compound & space group & case & functional & remark & strain normal to the (001) plane [%] \\
\hline
Pb2RuNbO6 & No. 123 & -2% biaxial strain in the (001) plane & DFT (PBE) & - & 1.317 \\
Mn6InGaN2 & No. 123 & -3% biaxial strain in the (001) plane & DFT (PBEsol) & - & 2.577 \\
ZrTiN2 & P4/mmm & -0.8% biaxial strain in the (001) plane & DFT (PBEsol) & - & 0.287 \\
rutile ruthenium dioxide & - & +2% biaxial strain in the (001) plane & DFT (PBEsol) & - & -1.557 \\
LaNiSi & I41md & -1.5% biaxial strain in the (001) plane & r2SCAN meta-GGA & - & 1.400 \\
chalcopyrite copper aluminum diselenide & - & -1.5% biaxial strain in the (001) plane & DFT (PBEsol) & - & 1.862 \\
ZrCuSi2 & P4/nmm & -2% biaxial strain in the (001) plane & DFT (PBE) & - & 2.126 \\
CuInPCl & No. 24 & -1% biaxial strain in the (001) plane & DFT (PBEsol) & doubtful & 1.366 \\
ordered Mg0.5Zn0.5F2 & No. 113 & +2% biaxial strain in the (001) plane & DFT (PBE) & - & -1.459 \\
BaSrHf2O6 & No. 123 & -1.5% biaxial strain in the (001) plane & r2SCAN meta-GGA & - & 0.744 \\
Mn6FeNi7 & P4/mmm & -3% biaxial strain in the (001) plane & DFT (PBE) & - & 6.270 \\
PZT 50/50 & No. 38 & -0.75% biaxial strain in the (001) plane & DFT (PBE) & - & 2.611 \\